DFT results

Al1 Te1 Zr3 in Cmcm; DFT (PBEsol); bulk modulus B_0: 85 GPa
Br6 Ga1 Ti1 in R-3; hybrid DFT (HSE06); bulk modulus B_0: 21 GPa